| formula | space group | system | functional | remark | result |
|---|---|---|---|---|---|
| BaLaAuTe3 | P21/m, monoclinic | neutral V_Te defect (next to 2 Ba and 3 La), simulation box of 24 atoms | PBEsol | doubtful: the moment doesn't fit the electron count, so bands are partly filled on this k-mesh | total magnetic moment per cell 1.25 Bohr magnetons; highest spin magnetic moment among all atomic sites 0.103 Bohr magnetons |
| (11-20)-oriented Y3Zn2Ga surface | P-3m1, trigonal | film thickness 10.0 Å | r2SCAN | - | surface energy γ 1.17 J/m^2 |